Computed values

formula, space group, system, functional, remark, result
HfO2, Pca21, "point defect Ta_{Hf}, charge 0, spin 1/2, about C1 symmetry, nucleus: O with 3 Hf at 2.03 to 2.14 Å, 3.47 Å from the atom with the most spin", DFT-HSE06, the electron may be partly the host's own, atomic p spin population ρp (PAW sphere) 0.003 electrons
HfZrO4, Pc, "point defect Cr_{Hf}, total magnetic moment 2 μB for q = 0 and 3 μB for q = -1", DFT-HSE06, such values missed their lab check, luminescence band width at 0 K for capture of an electron by the defect with charge 0 0.63 eV
amorphous In-Ga-Zn oxide (In:Ga:Zn = 2:3:1), -, "O atom (bonded to 1 In, 1 Ga and 1 Zn; 3.59 Å from the defect) at an O vacancy holding one H (charge +1; as H on metal; the missing O was bonded to 2 In and 1 Ga; nearest metals Ga at 1.9 Å, In at 1.9 Å, In at 2.5 Å, Ga at 2.9 Å and Zn at 3.0 Å)", LAK on r2SCAN geometries, such values missed their lab check; a learned potential made the glass, ¹⁷O quadrupolar coupling constant C_Q -4.84 MHz
NiSi, Pnma, "cleavage on the (110) plane, MnP prototype, b < a < c, corrugated fracture plane whose two sides interlock by 0.40 Å, Si outermost on each face", r2SCAN+rVV10 on r2SCAN geometries, not checked against measurements, "relaxed cleavage energy (sum over both faces, 1×1 cell) 4.34 J/m2"